First-principles data

SevenNet-0 (machine-learned potential) gives CuGeF6 in P-3, #147 an aggregate shear-wave velocity VS of 2.220 km s⁻¹ and an elastic Debye temperature θD of 306.7 K.

DFT (r2SCAN) predicts that the cobalt silicide Co3Si in Pmmn, #59 has a density of 8.069 g/cc, an average nearest-neighbor distance of 2.417 Å, a lattice parameter along the a axis of 4.006 Å, a b of 4.876 Å, a unit-cell edge length c of 4.318 Å and a shortest Co–X distance (X any atom) of 2.416 Å.

PET-OMat-S (machine-learned potential) gives CoNiPt2 intermetallic in Pmmm, #47 (ordered Pmmm structure with 50% unlike-atom pairs) a total energy with respect to the Pmmm configuration with 17% unlike-atom pairs of -3.884 meV per atom.

DFT-PBEsol gives MgSnP2O8 in C2/m (-0.5% biaxial strain in the (010) plane) a strain-induced change in total energy of 0.405 meV per atom and an average of the two in-plane principal stresses (tension taken as positive) of -0.693 GPa.

r2SCAN+D3(BJ) gives NbRe2S4Se2 in P3m1 a formation enthalpy of -0.57 eV atom⁻¹.

DFT-PBEsol gives the barium tungsten oxide Ba2WO5 in Pnma, #62 a mh* (harmonic average over directions) of 4.541 m_e.

DFT (r2SCAN) gives BaAu2Al2 in P4/nmm (at 0.5 GPa) a reflectance at 589 nm of 64.89 %, an index of refraction n for 589 nm light of 2.130, an optical constant k at λ = 589 nm of 3.804, an index of refraction n for 193 nm light of 1.147 and an optical constant k at λ = 193 nm of 1.749.

DFT (r2SCAN) gives Fe12Si5 in R32 a formation enthalpy of -0.18 eV atom⁻¹.